Computed values

the reactant complex of the gas-phase protolysis ScBr3 + (CH3)2NNH2 → Sc(CH3N(CH3)NH)Br2 + HBr, singlet by PW6B95-D3(BJ)//ωB97X-D3(BJ) (remark: not checked against measurements) -> 298 K enthalpy referenced to the isolated reactants -181.9 kJ/mol
amorphous InZnO_x (In/Zn = 1/1), In atom (bonded to 6 O; 3.82 Å from the defect) at an O vacancy (charge 0; the missing O was bonded to 2 In and 2 Zn; nearest metals Zn at 1.7 Å, In at 1.8 Å, In at 2.1 Å, Zn at 2.3 Å and Zn at 3.0 Å) by HSE06 on r²SCAN geometries (remark: such values missed their lab check, which had only other elements; a learned potential made the glass) -> QCC C_Q for In-115 259 MHz
4H-SiC (P63mc) doped with cadmium to 3.0×10²¹ cm⁻³ (6.25% of the silicon sites), ordered array of neutral impurities on hexagonal (h) sites, 4 nearest-neighbor C, pure host's r2SCAN lattice, local symmetry 3m, spin-orbit coupling neglected by TASK on r²SCAN geometries (remark: not checked against measurements; another form is close in energy, and other methods may prefer it; the valence band edge is ill-defined) -> calculated centroid of the lowest minority-spin in-gap impurity band above the VBM 0.37 eV, calculated minimum energy of the lowest spin-minority impurity band in the band gap, measured from the valence band maximum 0.02 eV, calculated minority-spin lowest impurity band in the gap, top above the valence band maximum 1.21 eV, occupancy of the lowest minority-spin impurity band in the band gap 79 %, Cd weight of the lowest minority-spin impurity band in the band gap 21 %, share of the lowest minority-spin intragap impurity band carried by the host atoms adjacent to the Cd dopant 45 %
cubic AlP, Zn_i, defect charge +2, carrier-phonon scattering not included by PBEsol (partly with r²SCAN force constants) + T-matrix and Boltzmann transport (remark: the same calculation in r2SCAN missed its lab check on dopants that give free carriers; the defect's scattering is probably a little low) -> κph (T = 300 K, n_def = 1 × 10¹⁷ cm⁻³) 82.4 W m⁻¹ K⁻¹, lattice thermal conductivity at 300 K for a defect concentration of 1 × 10¹⁸ cm⁻³ 80.7 W m⁻¹ K⁻¹, lattice thermal conductivity κl (300 K, 1e19 defects/cm³) 68.6 W m⁻¹ K⁻¹, lattice thermal conductivity at 300 K for a defect concentration of 1 × 10²⁰ cm⁻³ 38.2 W m⁻¹ K⁻¹, phonon thermal conductivity at 300 K and a defect density of 1 × 10²¹ cm⁻³ 14.8 W m⁻¹ K⁻¹
iridium (100) surface, bare before adsorption, with 13.6 × 10¹⁴ F atoms/cm² adsorbed, removal of one surface atom as IrF6(g), 1.18 nm² supercell by r²SCAN+rVV10 (remark: not checked against measurements; an upper bound) -> removal energy at the easiest site found, with any ligands taken from the surface 5.44 eV
monoclinic P21/c Hf0.5Zr0.5O2(101), water chemical potential of -1.0 eV referenced to the isolated H2O molecule at 0 K, most stable termination found by r²SCAN+rVV10 (remark: not checked against measurements) -> water coverage 4.9 H2O per nm²
a-SiO2/a-InGaZnO4 stack (model 2), Si atom (bonded to 3 O at 1.62 to 1.63 Å and 1 Si at 2.37 Å; 1.2 Å from the defect's centre; 5.2 Å into the amorphous SiO2 from the interface) at an O vacancy (charge 0; 5.7 Å into the amorphous SiO2 from the interface) in a stack by HSE06 ΔSCF (remark: atoms' shifts narrowly missed their lab check; one small model of the interface; the frozen core made Si's shifts 12% too large in test molecules) -> defect-induced shift in the Si 2p binding energy of the same atom -0.66 eV
the gas-phase ligand exchange HfI4 + Ga(CH3)3 → Hf(CH3)I3 + Ga(CH3)2I by r²SCAN-D4//ωB97X-D3(BJ) (remark: not checked against measurements) -> enthalpy of reaction at 298 K 12.0 kJ/mol